DFT results

| Crystal | Symmetry | Theory | Energy of formation [eV per atom] |
|---|---|---|---|
| Cu3Co2 | R-3m, No. 166 | PBEsol | 0.05 |